{"formula": "Zn4Te3O", "sg": "P-43m", "xc": "DFT (r2SCAN)", "remark": "doubtful: it includes the strain energy of another functional's geometry", "enthalpy of mixing ΔH_mix from the F-43m end members ZnTe and ZnO [meV per atom]": 212.3}